First-principles data

compound  system  theory  remark  result
low-density amorphous structure of InGaZnO4 at 5.53 grams per cubic centimetre  O atom (bonded to 4 In; 3.16 Å from the defect) at an O vacancy holding two H (charge 0; as two H on metals; the missing O was bonded to 2 In and 2 Zn; nearest metals In at 2.0 Å, Zn at 2.2 Å, In at 2.3 Å, Zn at 2.5 Å and Zn at 3.5 Å)  r2SCAN  such values missed their lab check; a learned potential made the glass; the sign means little, as η is near 1  quadrupole coupling C_Q of ¹⁷O -1.46 MHz; field-gradient asymmetry η 0.99
amorphous InGaZnO_x (In/Ga/Zn molar ratio 3/1/2)  O atom (bonded to 3 In at 2.11 to 2.15 Å), sample 5, generated by quenching, no defect introduced  r2SCAN with semicore states  such values missed their lab check; a learned potential made the glass  quadrupole coupling C_Q of ¹⁷O 4.76 MHz
amorphous Ga2O3  O atom (bonded to 3 Ga; 3.81 Å from the defect) (the lower in coupling of 2 such) at interstitial H (charge +1; as a hydroxyl; nearest metals Ga at 2.3 Å, Ga at 2.4 Å, Ga at 2.5 Å, Ga at 2.7 Å and Ga at 3.1 Å)  LAK on r2SCAN geometries  such values missed their lab check; a learned potential made the glass  quadrupole coupling C_Q of ¹⁷O -3.52 MHz
amorphous InGaZnO_x (In/Ga/Zn molar ratio 4/1/1)  O atom (neighbours Ga at 1.85 Å (which has 4 O), In at 2.16 Å (6 O), In at 2.16 Å (5 O); 2.09 Å from the defect) at an O vacancy (charge +2; the missing O was bonded to 2 In and 1 Ga; nearest metals In at 2.1 Å, In at 2.2 Å, Ga at 2.2 Å, In at 3.2 Å and In at 3.9 Å)  LAK on r2SCAN geometries  such values missed their lab check; a learned potential made the glass  quadrupole coupling C_Q of ¹⁷O 4.16 MHz; field-gradient asymmetry η 0.41